| Crystal | Space group | System | Method | Remark | Ionization energy [eV] |
|---|---|---|---|---|---|
| HgZnS2(010) surface | Pna21 | 7.9 Å film | EV93 | - | 5.6 |
| HfS2 | R-3m | 2D form, 3 layers | mTASK | - | 6.8 |
| MgPtO3(11-20) surface | R3c | 10.3 Å film | BEEF-vdW | - | 6.3 |
| SrCu2SiS4(100) surface | I-42m | 12.3 Å film | PBEsol | - | 4.8 |
| AgAlTe2 | Pmn21 | (010) surface, 8.8 Å film | HSE06 | - | 5.3 |
| RbAgInCl6(100) surface | C2 | 13.8 Å film | MS0 | - | 6.3 |
| CsCuSe | Cmcm | (100) surface, 10.9 Å film | r2SCAN+rVV10+SOC | - | 2.4 |
| KCoCl3(10-10) surface | P63/mmc | 5.9 Å film | HSE06 | - | 6.7 |
| tetragonal TlS(101) surface | I4/mcm | 7.7 Å film | r2SCAN | - | 5.2 |
| Pb5Se2Te3(100) surface | Immm | 8.9 Å film | LDA | doubtful: the cells may differ in a second way, such as a distortion that only some of them made, so their differences needn't come from the stated change | 4.8 |
| AuSbS2 | P-1 | (100) surface, 10.7 Å film | PBEsol | - | 5.7 |
| RbKCl2(110) surface | Fm-3m | 10.8 Å film | LDA | - | 5.7 |